Calculated properties

At the RPA@r2SCAN level, KSrSb (space group F-43m, no. 216) shows a heat of formation of -0.9 eV/atom.
According to rigid-ion Morse (force field), beta-Al2TiO5 (+2.4% uniaxial deformation along [010]) (remark: doubtful: it relaxed to a cell whose proportions differ from the given one's by over 8%) has a strain energy E_s of 3.844 meV atom⁻¹ and a uniaxial stress (+ tensile, − compressive) of 4.875 GPa.
At the r²SCAN level, Sb2O5 (space group Fdd2, no. 43) (biaxially strained by +2% in the (001) plane, cell otherwise fixed) shows a calculated VBM–CBM gap of 1.4 eV. Measurements on Sb2O5 (phase not stated) find a band gap of 3.0 eV (anodic passive film on the metal).
At the r²SCAN level, Cd2Hg4STe5 (space group P3m1, no. 156) (+1.5% [1-100] uniaxial strain, lateral dimensions fixed) shows an average nearest-neighbor distance of 2.778 Å, a minimum distance from S to its nearest neighbors of 2.543 Å and a distance from S to its farthest first-shell neighbor of 2.762 Å.
At the MS-PBEl level, HfCrSi2C4 (space group P3m1, no. 156) (using the HfMoSi2C4 cell parameters) shows a near-Fermi-level density of states (DOS, window half-width ≈ 0.2 eV) of 0.062 states/eV per atom, a spin polarization P close to the Fermi level of 95.30 % and a largest atomic spin magnetic moment of 2.144 μ_B.
According to GFN1-xTB (tight binding), ordered Ge0.375Si0.625 (space group R3m, no. 160) (+1.6% uniaxial deformation along [0001]) has a volume of 23 Å^3/atom.
At the PBEsol level, In2ScAsS3 (space group Cm, no. 8) shows a heat of formation of -0.7 eV/atom.
According to HSE06, TlNbO3 (space group P4mm, no. 99) has a heat of formation of -2.2 eV/atom.
According to GFN1-xTB (tight binding), ordered Ge0.5Si0.5C (space group P-4m2, no. 115) (+1.2% (001) biaxial strain) has a strain energy E_s of 3.311 meV atom⁻¹ and a direction-averaged in-plane stress σ_ip (positive for tension) of 3.718 GPa.
At the r2SCAN+rVV10 level, VTiMo2Te8 (space group Pmm2, no. 25) shows a magnetic moment of 0.1 μB per atom.
According to HSE06, Zr2TiZn (space group P4/mmm, no. 123) has a heat of formation of -0.1 eV/atom.
According to rMS-RPBEl, SnAu2Sb (space group Pm) has a volume of 22 Å^3/atom.